3C-SiC (space group F-43m), Pt on Si's site, 3C polytype, charge 0, spin 1, about Cs symmetry
functional: r2SCAN on HSE06 geometries
remark: the ground state is unsure
integrated spin density summed over all C sites: 1.10 electrons
integrated spin density summed over all Pt sites: 0.55 electrons
integrated spin density summed over all Si sites: 0.35 electrons

C (space group Fd-3m), Ni on C's site, charge -2, spin 1, about C3v symmetry
functional: PBEsol on HSE06 geometries
integrated spin density summed over all C sites: 1.07 electrons
integrated spin density summed over all Ni sites: 0.93 electrons